Computed values

A neutral Cu vacancy in sulvanite copper niobium sulfide (P-43m) (Cu-rich limit) was studied in r²SCAN, where its unrelaxed formation energy E_f equals 1.33 eV.

A random solid solution of ZnGe0.875Si0.125P2 (I-42d) was studied in r²SCAN, where its average Ge–P nearest-neighbor distance equals 2.33 angstrom and its average Si–P nearest-neighbor distance equals 2.27 angstrom.

The (110) surface of In4GeS4 (Pa-3) (ending in half a plane of In2Ge2S2 over In) was studied in r²SCAN, where its γ_surf equals 0.7 J/m².

Within r²SCAN, a Hf vacancy in HfZrO4 (HZO) (Pc) (ordered mixed crystal) (remark: the host may rearrange around v_Hf(-1); v_Hf can rearrange into a lower defect) is found to have an E(-/2-) - E_VBM of 1.12 eV.

The (021) facet of CdPt3 (Cmmm) (top layer CdPt3, then CdPt3) was studied in r²SCAN, where its electron work function equals 5.0 eV.

Within r²SCAN+rVV10, RbLiPbSe2 (C2/m) is found to have an exfoliation energy (E_exf) of 15.3 meV/Å^2, an exfoliation energy E_exf of 63 meV atom⁻¹ and an exfoliation energy from a more stable stacking of 16.1 meV/Å^2.

Within HSE, a N-for-S substitution in CdCuAgSiS4 (I-4) (remark: further charges may be stable) is found to have an E(0/-) - E_VBM of 0.69 eV and an E_CBM - E(0/-) of 1.43 eV.

Within r²SCAN+rVV10, the (001) facet of Zn2P2S6 (zinc phosphorus trisulfide) (C2/m) (top layer 3 S, then P, from the bulk band edges) is found to have an ionization potential (IP) of 6.3 eV.

The (111) facet of cubic titanium disulfide (top layer a half-occupied layer of Ti, then 4 S) was studied in r²SCAN, where its directionally averaged tensile surface stress equals -0.6 N/m.

Within r²SCAN, the (100) facet of MoLa3N5 (I4/mcm) (top layer La, then 2 N, from the bulk band edges) is found to have a CBM depth below vacuum of 0.9 eV.

Within HSE, a random alloy of BaSrSiO4 (Pnma) (remark: The cell didn't keep the structure that is given, since the atoms of one kind of site moved 0.28 Å together, so its values are those of a distorted form) is found to have a computed band gap with SOC of 6.33 eV.

The complex formed by an Al vacancy and a Hf-for-Al substitution in rhombohedral lanthanum aluminate (R-3c) was studied in PBE0 (remark: the host may rearrange around Hf_Al–v_Al(+1)), where its binding energy of the complex (Hf_Al• + V_Al× → (Hf_Al–V_Al)•, positive if bound) equals -0.06 eV.

The (10-11) surface of Ca3SeS2 (P-3m1) (ending in half a plane of Se over Ca, from the bulk band edges) was studied in HSE, where its ionization potential (IP) equals 5.7 eV.

Within r²SCAN, a neutral Zn vacancy in SrZn11 (I41/amd) (site 4b at 0 0.25 0.38, Zn-rich) is found to have an unrelaxed formation energy E_f of 0.80 eV.

The (001) facet of Cu3Mn (I4/mmm) (top layer 2 Cu, then MnCu and, on the other side, top layer MnCu, then 2 Cu) was studied in r²SCAN, where its avg. surface energy γs equals 1.81 J/m² and its average isotropic surface stress (positive = tensile) equals 1.0 N/m.

An O-for-Sb substitution in Al4SbAs3 (P-43m) was studied in r²SCAN+rVV10 with HSE06 band edges, where its spectral width of the emission at T = 300 K (h⁺ capture, initial q = 0) equals 0.38 eV.